First-principles data

monoclinic Al2Mg3N4 in C2/c, no. 15 | r2SCAN | shortest Mg–neighbor distance in the first coordination shell 2.140 Å | first-shell Mg bond distance (max.) 2.701 Å